First-principles data

According to rev-vdW-DF2//r2SCAN+rVV10, the reaction Cl* + SiHCl3 → H* + SiCl4 on Cl-passivated Si(100)-2×1 with each dimer atom bonded to one Cl (1.18 nm² cell) (remark: r2SCAN+rVV10 missed its lab check on barriers) has an activation energy Ea referenced to the adsorbed state of 1.86 eV and an ETS relative to the separated reactants of 1.61 eV.

At the r2SCAN+rVV10 level, the reaction [C4H7O2]* + HfCl4 → Cl* + [C4H7O2]HfCl3 at a full inhibitor layer of butanoic acid (bound by nPrCOOH + NH2* → C4H7O2* + NH3; 4.3 per nm²) on amorphous Si3N4 with 4.3 NH2 and 4.3 NH per nm² (1.16 nm² cell) (remark: not checked against measurements; its edge-sharing tetrahedra may be unusually reactive; one patch of a glass that a learned potential made; the separated products may be too high; the slab has a lower form) shows a net reaction energy with reactants and products at infinite separation of 0.24 eV.

According to LAK, B20-type RhGe (r2SCAN structure) has a ballistic-limit conductance per cross-sectional area, current crossing the (001) plane of 0.123 ×10¹⁵ S/m², a ballistic-limit conductance per cross-sectional area, current crossing the (110) plane of 0.119 ×10¹⁵ S/m² and a ballistic-limit conductance per cross-sectional area, current crossing the (111) plane of 0.120 ×10¹⁵ S/m².

According to ωB97X-D3(BJ), the product complex of the gas-phase reaction Al(CH3CH(CH3)O)(CH3)2 + Si(OH)2(OSiH3)2 → Al(OSi(OH)(OSiH3)2)(CH3)2 + CH3CH(CH3)OH (singlet; second reactant: a molecular model of a geminal silanol; surface modeled: silica) has an Al–O distance (bond broken in the reaction) of 1.96 angstrom, a Mayer bond order (MBO) of the Al–O bond cleaved during the reaction of 0.52, a H–O distance (bond broken in the reaction) of 2.70 angstrom, a Mayer bond order (MBO) of the H–O bond cleaved during the reaction of 0.00, an Al-O bond distance (bond that forms during the reaction) of 1.77 angstrom and a Mayer bond order (MBO) of the Al–O bond created during the reaction of 0.89.

At the PBE0-D3(BJ)/SMD//B3LYP-D4 level, F⁻ attack on a Si(OH)3-OSi(OH)3 cluster representing SiO2 with Si–O bond rupture in aqueous medium (2 further explicit waters, etchant at 1 mol/L, associative path) (remark: this method missed its lab check; the change with temperature is unreliable) shows a log10(k_Eyring/s⁻¹) per bond at 80 °C with 1 mol/L etchant of 3.1.

According to r2SCAN ΔSCF, the C_O–Al_Hf center in HfZrO4 [Pc] (polar orthorhombic phase, Hf and Zr in alternate (001) planes, charge +3, on the O site with 2 Hf at 2.04 to 2.13 Å and 1 Zr at 2.17 Å, atom: Al with 4 O at 1.80 to 1.93 Å, 1 C at 1.96 Å, 1 Hf at 2.89 Å and 1 Zr at 2.91 Å, part of the defect) (remark: such values missed their lab check, which had only other elements) has an Al 2p binding energy minus that of aluminum substituting for hafnium in charge state -1 of -0.40 eV, an initial-state component of the Al 2p XPS chemical shift, referenced to aluminum substituting for hafnium in the -1 charge state of -0.34 eV and a core-hole screening contribution to the Al 2p binding-energy shift with respect to substitutional Al_Hf with charge -1 of -0.06 eV.

According to HSE06-D3//r2SCAN+rVV10, N,N'-di-tert-butylacetamidine adsorbed on α-cristobalite SiO2(101) with 4.9 single silanols per nm² (coverage 0.61 per nm², intact) (remark: the same calculation in r2SCAN+rVV10 missed its lab check) has an energy of adsorption, negative when adsorption is favorable of -1.23 eV.

At the LAK on r2SCAN geometries level, an O atom (bonded to 2 In, 1 Ga and 1 Zn; 3.13 Å from the defect) at interstitial H (charge -1; as H on metal; nearest metals Zn at 1.6 Å, In at 1.9 Å, In at 3.0 Å, Zn at 3.3 Å and Zn at 3.3 Å) in a-InGaZnO (In:Ga:Zn = 2:2:1) (remark: such values missed their lab check; a learned potential made the glass; usually not the lowest form at this charge; includes a lasting rearrangement of the glass) shows a NQCC C_Q for ¹⁷O of -2.26 MHz.

At the DD-r2SCAN level, the Si_Hf–N_O center in monoclinic HfO2 [P21/c] (in its lowest form at each charge) (remark: its two charges lie on unlike sites or axes; not checked against measurements) shows a transition level (2+/-) above Ev of 2.60 eV, a linear pressure coefficient of ε(+2/-1) − E_VBM of 8 meV/GPa and a pressure coefficient of the (+2/-1) transition level relative to the conduction band, as depth below the CBM of 0 meV/GPa.

According to DLPNO-CCSD(T)/CBS//B3LYP-D4 plus ωB97M-V/SMD solvation, the Si–N bond-breaking reaction between HF and SiF3-NHSiH3 (silicon nitride in the cluster approximation) under aqueous conditions (3 further explicit waters, etchant at 1 mol/L, associative path) (remark: this method missed its lab check) has a relative Gibbs energy of the pre-reactive complex (25 °C, separated reactants as zero) of 31.1 kJ/mol, a G_rel of the 1st TS (Si–F formation with 2-fold H transfer, 25 °C, separated reactants as reference) of 41.8 kJ/mol, a Gibbs free energy of the first intermediate (adduct) relative to the separated reactants at 25 °C of 10.3 kJ/mol, a ΔG‡ of TS2 (2 H transfers) measured from the separated reactants at 25 °C of 11.1 kJ/mol, a Gibbs free energy of the second intermediate (adduct) relative to the separated reactants at 25 °C of -22.8 kJ/mol and a TS3 free energy referenced to the free reactants (Si-O bond making, 25 °C) of -9.7 kJ/mol.

At the r2SCAN + transition-state theory level, interstitial H in non-crystalline In-Zn oxide of metal ratio In:Zn = 1:1 (162-atom sample no. 5) (remark: a learned potential made the glass; the activation energy is too high, to judge by measurements) shows an Arrhenius activation energy of the defect diffusivity (q = +1, 100–400 °C) of 1.30 eV and a log10 D0 (cm²/s), q = +1, 100–400 °C of -1.0.

At the r²SCAN level, an O atom (bonded to 2 In, 1 Ga and 1 Zn at 1.87 to 2.24 Å) in a-InGaZnO (In:Ga:Zn = 2:1:2) (defect-free, quenched sample 4) (remark: such values missed their lab check; a learned potential made the glass) shows a NQCC C_Q for ¹⁷O of 2.67 MHz and a ηQ of 0.24.